Simulation summary

With PBEsol+SOC, we obtain for Pt2Pu [Fd-3m, No. 227] an electronic density of states near the Fermi level (within about 0.2 eV) of 2.251 states/eV per atom, a maximum atom-resolved spin moment of 4.674 Bohr magnetons and a maximum on-site orbital magnetic moment (absolute value) of 2.566 Bohr magnetons.
With DFT-HSE06, we obtain for BePb3SSe3 [Cm, No. 8] a mean bond length between the Be site and its 6 nearest neighbours of 2.712 Å.
With DFT-r2SCAN, we obtain for ordered Nb2WSi1.5Ge0.5 [Immm, No. 71] a theoretical band gap Eg of 0.00 eV.
Calculations on Zn4HgCdTe6 [P3m1, No. 156] with DFT-PBEsol yield a theoretical band gap Eg of 0.37 eV.